Simulation summary

## aqueous [Ni(S2O3)(H2O)5] complex, octahedral, triplet, ligand bound by 1 S; ligand, in any protonation state: thiosulfate
B3LYP-D4/C-PCM with no outer waters results
highest ν_harm: 3827 cm^-1

## aqueous [Zr(C2H2O3)(OH)2(H2O)3] complex, distorted pentagonal bipyramidal, singlet, ligand bound by 1 alcohol O and 1 carboxyl O; ligand, in any protonation state: glycolate
B3LYP-D4/C-PCM with no outer waters results
highest ν_harm: 3826 cm^-1

## [Fe(C4H5O4)(OH)(H2O)4]+ in water, octahedral, sextet, ligand bound by 1 carboxyl O, protonated at carboxyl O; ligand, in any protonation state: succinate
B3LYP-D4/C-PCM with no outer waters results
highest ν_harm: 3817 cm^-1

## aqueous [Cu(CN)2(H2O)2]⁻ ion, roughly seesaw, singlet, ligand bound by 2 C; ligand, in any protonation state: cyanide
B3LYP-D4/C-PCM with no outer waters results
highest ν_harm: 3847 cm^-1